Calculated properties

With DFT-r2SCAN, we obtain for cleavage on the (100) plane of CdSe (space group F-43m) (cut between atomic planes 1.53 Å apart, with Se outermost on one side and Cd on the other) (remark: on a k-mesh that may miss the band edges) a calculated bandgap at a rigid opening displacement of 0.15 Å of 0.97 eV, a calculated bandgap at a rigid opening displacement of 0.3 Å of 0.86 eV, a calculated bandgap at a rigid opening displacement of 0.45 Å of 0.70 eV, a calculated bandgap at a rigid opening displacement of 0.6 Å of 0.49 eV, a calculated bandgap at a rigid opening displacement of 0.8 Å of 0.17 eV and a calculated bandgap at a rigid opening displacement of 0.97 Å of 0.00 eV. Calculations on Zn(Si) in zinc-blende carborundum (3C polytype, charge +1, spin 3/2, about Td symmetry, nucleus: Si with 4 C at 1.88 to 1.89 Å, 3.46 Å from the atom with the most spin, mean of 12 alike) with DD-PBE0 on HSE06 geometries yield a ∫(ρ↑ − ρ↓) dV over the atom's Voronoi cell of -0.001 electrons. Calculations on Sc on Ga's site next to Si on Ga's site in wurtzite GaN (space group P63mc) (charge +1, C1 symmetry, local vibrational mode: the highest of 7, mainly a stretch of N-Si) with HSE06 at r2SCAN's lattice yield a harm. freq. of 817 cm^-1. Calculations on the etch step *ZrF + HF(g) → *ZrF-F + H (on 1 O), where F is shared with Zr (HF splitting its H-F bond; once the site has reacted with 1 HF) on monoclinic ZrO2 (001) surface without adsorbates (lateral cell size: 1.07 nm²) with r2SCAN+rVV10 (remark: the surface is metastable, as it has a lower form) yield a slab HOMO energy vs. vacuum before the reaction step of -7.58 eV, a position of the slab's lowest empty level prior to reaction, with the vacuum level set to zero of -3.63 eV and a dipole change Δμ per cell along the outward surface normal (adsorbed-product state minus starting surface) of 0.00 e Å. With LAK on r2SCAN geometries, we obtain for an O atom (bonded to 3 In and 1 Ga; 2.51 Å from the defect) at an O vacancy with one H 2.5 Å away (charge -1; as H on metal; the missing O was bonded to 2 In and 1 Ga; the metals nearest to the vacant site are In at 1.4 Å, Ga at 1.6 Å, In at 2.2 Å, In at 3.2 Å and In at 3.5 Å) in amorphous mixed oxide of indium, gallium and zinc in the atomic proportions 10:1:1 (remark: such values missed their lab check; a learned potential made the glass; metals trap two of the electrons, and in HSE06 such forms are almost never as stable as charge +1; the sign means little, as η is near 1) a C_Q (e²qQ/h) of ¹⁷O of -2.51 MHz. Calculations on the reaction NiCp(NO)* → Ni(Cp)* + NO* on Ni-terminated δ-Ni2Si(100) (axes b < a < c) precovered with 4.8 I per nm² (periodic surface cell of 1.05 square nanometres) with r2SCAN+rVV10//rev-vdW-DF2 (remark: the same calculation in rev-vdW-DF2 missed its lab check on clean surfaces' barriers; no saddle was found on the path; it binds differently on the clean surface) yield a highest energy along the proposed pathway minus the clean-surface value, both relative to the gas phase of 1.11 eV. Calculations on aqueous Nb-O scission with the HF/H3O⁺ pair as the etchant (NbO(OH)2-ONbO(OH)2 cluster for Nb2O5) (3 additional explicit water molecules, 1 M pre-associated etchant, alternative to the lowest pathway found, incoming group binds to the metal first) with ωB97M-V/SMD//B3LYP-D4 (remark: this method missed its lab check; rough, as a constrained structure stands in for a saddle; a structure keeps a stray imaginary mode; the metal has fewer neighbors than in many solids, so may react far more easily than its film; the metal may hold too few waters; ωB97M-V's barriers on metals are below measured ones; forms with a further bridge, which can be much lower, were left out) yield a ΔG‡(25 °C, largest rise from reactants or any earlier minimum) of 41.5 kJ mol⁻¹. Calculations on In on Ge's site next to interstitial Li in diamond-cubic Ge (space group Fd-3m) (at the measured lattice, charge 0, atom: Ge with 3 Ge at 2.43 to 2.46 Å, 1 In at 2.60 Å and 1 Li at 2.85 Å, 2.6 Å from the defect) with r2SCAN ΔSCF (remark: such values missed their lab check; one k-point can split like atoms by about 0.3 eV) yield a ΔBE(Ge 2p) vs. defect-free bulk of -0.31 eV, an initial-state component of the germanium 2p XPS chemical shift, referenced to the defect-free host of -0.27 eV and a screening contribution to the Ge 2p binding-energy shift with respect to the pristine crystal of -0.04 eV. Calculations on interstitial Al in wurtzite AlN (space group P63mc) (charge -1, C1 symmetry) with RPBE at r2SCAN's lattice (remark: the structure may be metastable in r2SCAN; the structure changed as it relaxed) yield a minimum Al-N bond distance at the defect site of 1.841 Å. With r2SCAN+rVV10, we obtain for the reaction Cu(OH)* → Cu vacancy + Cu(OH)(g) at a top Cu atom (originally bonded to 3 Cl) on (110) CuCl (in-plane supercell area: 1.60 nm2) (remark: not checked against measurements; the whole slab distorted, so it may not be the real surface) an etch product desorption energy of 3.40 eV. With DD-PBE0 on HSE06 geometries, we obtain for Pb on Si's site in alpha-quartz SiO2 (space group P3221) (charge -1, spin 1/2, about C1 symmetry, nucleus: O with 2 Si at 1.62 Å, 3.28 Å from the atom with the most spin) a ¹⁷O A_iso of -9.39 MHz, a ¹⁷O anisotropic HFCC A_aniso (A∥ = A_iso + 2A_aniso) of -1.06 MHz, a CQ(¹⁷O) of -5.56 MHz and a ∫(ρ↑ − ρ↓) dV over the atom's Voronoi cell of 0.016 electrons. Calculations on an In atom (with a share of the trapped electrons; neighbours O at 2.09, 2.15, 2.22 and 2.27 Å; nearest metal Zn at 2.61 Å; 2.78 Å from the defect) at interstitial H (charge -1; as a hydroxyl; nearest metals Zn at 2.3 Å, Zn at 2.5 Å, Zn at 2.5 Å, Zn at 2.5 Å and In at 2.8 Å) in amorphous ternary oxide containing indium and zinc in a mole ratio of 1 to 5 with r2SCAN ΔSCF (remark: not checked against measurements; a learned potential made the glass; it may ionize in a larger cell; metals trap two of the electrons, and in HSE06 such forms are almost never as stable as charge +1; includes a lasting rearrangement of the glass; without the cell's charged background, about 0.2 eV higher per unit of positive charge) yield an In 3d core-level binding energy shift relative to the In average in the defect-free film of -0.75 eV.